Simulation summary

Formula  Space group  Case  Method  Result
ZrSiS  P4/nmm  wavelength: 633, thickness: 10  r²SCAN+rVV10  lowest principal plasma energy 1.09 eV; principal plasma energy ratio ħω_p,mid/ħω_p,max 1; power reflection coefficient at 633 nm 44 %; negative of the ratio of the real to the imaginary part of the permittivity at 633 nm 0.00; CIE L* 73; a* -1
ScTi2N3  Immm  wavelength: 633, thickness: 10  r²SCAN  lowest principal plasma energy 5.30 eV; principal plasma energy ratio ħω_p,mid/ħω_p,max 0.96; photon-energy span of the optically clear window above the lowest-lying plasmon mode 0.00 eV; power reflection coefficient at 633 nm 71 %; negative of the ratio of the real to the imaginary part of the permittivity at 633 nm 2.29; CIE L* 63